Simulation summary

Compound, Case, Method, Remark, Initial-state Ga 1s core-level binding energy shift relative to the Ga average in the defect-free film [eV], Change in the atom's initial-state Ga 1s binding energy on introducing the defect [eV]
amorphous InGaZnO4 of low density (5.24 g/cm³), "Ga atom (bonded to 4 O; 3.60 Å from the defect) at interstitial H (charge -1; as H on metal; nearest metals Zn at 1.7 Å, Zn at 1.8 Å, Zn at 2.9 Å, In at 3.0 Å and Ga at 3.6 Å)", DFT-r2SCAN, "not checked against measurements; a learned potential made the glass; usually not the lowest form at this charge; includes a lasting rearrangement of the glass; without the cell's charged background, about 0.2 eV higher per unit of positive charge; with the core hole its sign may differ", 0.36, -0.08